First-principles data

clean W(110) surface, trimethylaluminium adsorbed on a full inhibitor layer of (dimethylamino)trimethylsilane (bound by SiMe3(NMe2) → SiC5H14N* + ½ H2; 2.0 per nm²), less one molecule per cell,, supercell area of 1.48 nm²; optB88-vdW//r²SCAN+rVV10 (remark: not checked against measurements); molecular adsorption energy (negative if bound): -1.82 eV
OH-terminated amorphous SiO₂ (4.1 OH nm⁻²), C6H6 adsorbed, supercell area of 1.45 nm²; rev-vdW-DF2//r²SCAN+rVV10 (remark: not checked against measurements; one patch of a glass that a learned potential made; the slab has a lower form); molecular adsorption energy (negative if bound): -0.61 eV